Calculated properties

| crystal | symmetry | system | theory | remark | result |
|---|---|---|---|---|---|
| rutile TiO2 | P42/mnm | Al on Ti's site next to interstitial H, charge -1, spin 1/2, about C1 symmetry, nucleus: Ti with 6 O at 1.97 to 2.04 Å, with the most spin | hybrid DFT (HSE06) | hardly checked against measurements for such a metal; the orbital term is left out, and may be large | A_dip(⁴⁷Ti) (A∥ = A_iso + 2A_dip) 13.4 MHz |
| α-aluminium oxide | R-3c | W_i center, charge +2, spin 1, about S6 symmetry, nucleus: O with 4 Al at 1.81 to 1.98 Å, 4.47 Å from the atom with the most spin, mean of 6 alike | hybrid DFT (HSE06) | - | smallest-magnitude principal value of the ¹⁷O hyperfine tensor -0.16 MHz; intermediate-magnitude principal value of the ¹⁷O hyperfine tensor -0.18 MHz; largest-magnitude principal value of the ¹⁷O hyperfine tensor -0.68 MHz; core correction A1c to the ¹⁷O Fermi-contact hyperfine coupling 0.05 MHz |
| reaction H2* + Cl* → HCl* + H* on Al-terminated RuAl(100) precovered with 5.6 Cl per nm² | - | 1.07 nm² surface supercell | r2SCAN+rVV10//rev-vdW-DF2 | not checked against measurements; an adsorbed state may be short-lived; the search may have missed a lower arrangement of the layer | reaction energy with each species adsorbed separately 0.40 eV |
| cubic gallium(III) arsenide | - | Te_As-Ga_As associate, lowest-energy structure taken separately for each charge | hybrid DFT (HSE06) | - | formation energy change ΔE_form of the defect in charge state 0 for a -1.5% hydrostatic change in cell volume 120 meV; formation energy change ΔE_form of the defect in charge state 0 for a +1.5% hydrostatic change in cell volume -120 meV; formation energy relative to the unstrained crystal at -2% biaxial strain in the (001) plane, most stable orientation, defect charge 0 114 meV; formation energy relative to the unstrained crystal at +2% biaxial strain in the (001) plane, most stable orientation, defect charge 0 -236 meV; change in defect formation energy at -1% strain under uniaxial stress along [110] for charge state 0, most favorable orientation 0 meV; change in defect formation energy at +1% strain under uniaxial stress along [110] for charge state 0, most favorable orientation -64 meV |
| single C atom inserted into amorphous Ti47N33O20 | - | in one cell, at the highest saddle of the easiest endless path, with nearby atoms N 1.83, Ti 1.95, Ti 1.96, Ti 2.11, Ti 2.13 Å away, without zero-point energy | PBEsol on rescaled r2SCAN geometries | not checked against measurements; a site's energy may be too low, if the glass itself settled; a most stable site has a host atom moved to another place, and a lower one may have been missed; an unconverged hop may be higher; the chain of hops may not join up in DFT; for H in metallic glasses such barriers are mostly above the measured ones; a learned potential made the glass | energy barrier to diffusion E_diff 4.30 eV |
| Ga-doped m-ZrO2 (P21/c), 6.25 cat% Ga, with 1.56% compensating O vacancies | - | on a (001) polar-phase template at +3% epitaxial strain, in its own energetically favored orientation, one Zr30Ga2O63 quasirandom configuration | r2SCAN+rVV10 | - | average bond length of Ga 1.971 Å |
| CH3OH adsorbed on Mo(321) with an F precoverage of 10.8 nm⁻² | - | 1.11 nm² surface supercell | rev-vdW-DF2 | - | d(O_ads–Mo_surf), shortest 2.30 Å; length of the longest C-H bond within the adsorbed species 1.10 Å; d_C–O of the adsorbed species 1.47 Å; d_O–H of the adsorbed species 1.01 Å |
| single hydrogen atom on the (0001) face of zinc | - | - | r2SCAN+rVV10 | - | shortest distance to an Zn atom at the transition state of the lowest-barrier hop 1.60 Å; transition-state height above the clean surface's topmost atom, for the lowest-barrier hop 1.96 Å; Bader charge at the transition state for the most favourable hop -0.37 e; absolute value of the Hirshfeld-projected spin moment on the adatom, easiest-hop TS 0.00 μ_B |
| single interstitial Ir atom in a-Si2N2O | - | charge: 0, configurational average over supercells | DFT (r2SCAN) | a learned potential made the glass | Bader charge of Ir at the highest-energy point of the migration path -0.10 e; M_tot (migration transition state) 1 μ_B; distance from Ir to its nearest atom at the transition state of migration 2.16 Å; distortion energy of the amorphous matrix at the saddle point for migration 2.23 eV |
| Ge(100)-(2×1), with one H on each dimer atom | - | Ru atom (in HO3Ru; bonded to 3 O, and to 2 Ge of the surface) of reacted RuO4 (split into GeHO3Ru (with GeH from the slab, on Ge) and O (on Ge)), coverage 0.78 per nm² | r2SCAN+rVV10 | other products may be lower | d_min(Ru–O) 1.66 Å; maximum Ru–O bond length 2.04 Å; length of the shortest bond from ruthenium to surface germanium 2.53 Å; maximum bond length r_max(Ru–Ge_surf) 2.56 Å; z coordinate relative to the highest non-hydrogen atom of the slab without adsorbate 0.4 Å |
| HfO2/SiO2 on Si(110) | - | Hf atom (bonded to 6 O at 1.86 to 2.57 Å; 2.5 Å from the defect's centre; 2.2 Å into the amorphous HfO2 from the SiO2/HfO2 interface nearest the channel's lower face) at interstitial H (charge +1; 1.2 Å into the amorphous HfO2 from the SiO2/HfO2 interface nearest the channel's lower face) in a stack | r2SCAN ΔSCF on HSE06 geometries | atoms' shifts narrowly missed their lab check; one small model of the interface; without the defect, a final state kept from drawing electrons into an empty level; a final state kept from drawing electrons into an empty level; the frozen core made Hf's shifts 21% too large in test molecules | Hf 4f core-level shift relative to the same atom in the defect-free structure 0.46 eV |
| hydroxylated (-111) surface of monoclinic ZrO2 with 4.5 bridging OH groups per nm² | - | band of the Hf-Cl stretch of Cl bonded to Hf (mixed with the antisymmetric Zr-O stretch of O bonded to Hf and two Zr; one mode per cell) at the reacting site after the step O-H* + HfCl4 → O-HfCl3* + HCl, 1.3 nm² supercell | rev-vdW-DF2 | not checked against measurements; the product may have lower forms; less sure, as it couples to atoms that were held | IR intensity per cell with the field normal to the surface 9.9 km/mol |